Computed values

crystal  system  functional  remark  result
Ga/InSe monolayer with one upper-face Se monovacancy (one Ga atom, no substrate)  -  r2SCAN+rVV10  not checked against measurements; a lower state that displaces an atom of the sheet isn't counted  barrier to pass through the sheet from its deepest site 1.91 eV
a-InGaO (In:Ga = 2:1)  O atom (bonded to 2 In and 1 Ga; 2.71 Å from the defect) at interstitial H (charge -1; as H on metal; nearest metals In at 1.8 Å, In at 2.0 Å, Ga at 2.4 Å, Ga at 3.3 Å and Ga at 3.6 Å)  LAK on r2SCAN geometries  such values missed their lab check; a learned potential made the glass; usually not the lowest form at this charge  quadrupole coupling C_Q of ¹⁷O 4.61 MHz
a-InGaZnO (In:Ga:Zn = 10:1:1)  O atom (bonded to 2 In and 2 Zn; to 3 In and 1 Zn without the defect; 3.34 Å from the defect) at an O vacancy (charge 0; the missing O was bonded to 4 In; nearest metals In at 1.8 Å, In at 2.0 Å, In at 2.4 Å, In at 2.7 Å and In at 3.9 Å)  r2SCAN  not checked against measurements; a learned potential made the glass; with the core hole its sign may differ  initial-state O 1s binding-energy shift (relative to its element's mean in the defect-free film) 0.09 eV; initial-state O 1s binding-energy shift (relative to the same atom without the defect) -0.02 eV
bare C54-TiSi2(001)  Ti atom (bonded to 4 F, and to 2 Si of the surface) of intact adsorbed TiF4, coverage 0.64 per nm²  r2SCAN ΔSCF on r2SCAN+rVV10 geometries  its lab check passed, but had no case like this; the thin slab distorts; the surface is metastable, as it has a lower form; less sure for a transition metal in a compound  core-level Ti 2p3/2 binding-energy shift (relative to the substrate's own line) 2.24 eV; initial-state part of the Ti 2p3/2 shift (relative to the substrate's own line) 2.56 eV; final-state (screening) part of the Ti 2p3/2 shift (relative to the substrate's own line) -0.32 eV
AlH(CH3) adsorbed on Al/Ir-terminated IrAl(110) precovered with 7.8 Cl per nm²  1.02 nm² cell  r2SCAN+rVV10//rev-vdW-DF2  the same calculation in rev-vdW-DF2 missed its lab check on clean surfaces; the layer rearranges into a higher form than its reference, and a lower one may exist; a bond is so stretched that an adsorbate may be little more than its pieces  change in adsorption energy from the clean surface (positive if weaker) 0.24 eV
wurtzite GaN with 25% Ca and 12.5% Nb on the cation sublattice  unstressed single-domain crystal, disorder represented by a single Ga30Ca12Nb6N48 quasirandom cell  HSE06  not checked against measurements  elastic constant C11 221 GPa; elastic constant C12 103 GPa; elastic constant C13 80 GPa; elastic constant C33 142 GPa; elastic constant C44 43 GPa
V_N near the SiO2/Al0.25Ga0.75N interface on the polar faces of Al0.25Ga0.75N  0.7 Å into the Al0.25Ga0.75N from interface 2, the N face, (000-1), of Al0.25Ga0.75N against SiO2, at a site bonded to 1 Al + 2 Ga + 1 Si  HISS  one site in one model; shallow levels aren't counted; the defect moves or rebonds away from this site; includes a wider rearrangement of the stack  stable charge with the Fermi level at the VBM of Al0.25Ga0.75N 3 e; stable charge with the Fermi level at the CBM of Al0.25Ga0.75N -1 e
cubic indium oxide  aluminum substitutional on indium complexed with a gallium substitutional on indium, charge +1, spin 1/2, on the In site with 6 O at a mean 2.18 Å and the In site with 6 O at a mean 2.19 Å, about C1 symmetry, nucleus: Al with 6 O at 1.91 to 2.05 Å, part of the defect, 1.96 Å from the atom with the most spin  DD-PBE0 on HSE06 geometries  -  quadrupole coupling eQVzz/h of ²⁷Al 3.80 MHz; net spin on the atom (in its Voronoi cell) -0.009 electrons
one Pb atom on free-standing monolayer 1H-MoSe2 with one Mo vacancy  -  HSE06+rVV10 on r2SCAN+rVV10 geometries  not checked against measurements; a trap on the path costs more to leave; leaving the opening costs more  barrier to pass through the sheet from where it lands 0.75 eV
individual Fe atom on the (0001) surface of Hf  -  transition-state theory on r2SCAN+rVV10 with PBEsol's prefactor  this method missed its lab check on barriers; the search for paths was incomplete; the adatom is metastable, as it's lower once it enters or rearranges the surface; functionals disagree on its spin; the slab's magnetism may be an artefact; only a scale, as the barrier is under 3 kT  rate per path of hopping in the easiest direction (100 °C) 5.7e+11 s⁻¹; rate per path of hopping in the easiest direction (250 °C) 1.2e+12 s⁻¹; rate per path of hopping in the easiest direction (400 °C) 1.8e+12 s⁻¹
amorphous Ga-Zn oxide (Ga:Zn = 1:1)  O atom (of a hydroxyl; neighbours Ga at 1.89 Å (which has 4 O), Zn at 2.01 Å (4 O), Zn at 2.25 Å (4 O); H at 1.011 Å; 1.01 Å from the defect) at interstitial H (charge +1; as a hydroxyl; nearest metals Ga at 2.3 Å, Zn at 2.4 Å, Zn at 2.5 Å, Ga at 2.7 Å and Ga at 2.8 Å), 1 eV broadening, energy scale calibrated to ZnO's measured peak  LAK with a full core hole on r2SCAN geometries  not checked against measurements; a learned potential made the glass  peak cross-section of the O K-edge absorption (the only peak) 1.57 Mb
a-GaZnO (Ga:Zn = 2:1)  Zn atom (neighbours O at 1.95, 1.96 and 2.10 Å; H at 1.64 Å; nearest metal Ga at 2.91 Å; 1.64 Å from the defect) at an O vacancy holding one H (charge +1; as H on metal; the missing O was bonded to 2 Ga and 1 Zn; nearest metals Ga at 1.6 Å, Zn at 1.9 Å, Ga at 2.1 Å, Zn at 3.4 Å and Zn at 3.7 Å)  HSE06 ΔSCF on r2SCAN geometries  not checked against measurements; a learned potential made the glass; without the cell's charged background, about 0.2 eV higher per unit of positive charge  core-level Zn 2p binding-energy shift (relative to its element's mean in the defect-free film) -0.05 eV